| formula | symmetry | case | method | remark | result |
|---|---|---|---|---|---|
| V4PdS8 | I-4m2 | - | DFT-r2SCAN | - | density of states within about 0.4 eV of the Fermi level 0.930 states/eV per atom |
| MgAu14Al | P4/mmm | - | r2SCAN+SOC | - | density of states within about 0.4 eV of the Fermi level 0.313 states/eV per atom |
| V3Mn4Ga | Pmmm | Pb substituting for Ga, 1 in 4 | DFT-r2SCAN | doubtful | density of states within about 0.4 eV of the Fermi level 0.454 states/eV per atom; spin polarisation near the Fermi level 14.28 %; net spin moment of the cell 20.42 μB; largest spin moment on one atom 3.290 μB |
| ZrNbMoIr | F-43m | neutral Mo-site vacancy (V_Mo), 32-site supercell | DFT-r2SCAN | - | density of states within about 0.4 eV of the Fermi level 0.436 states/eV per atom |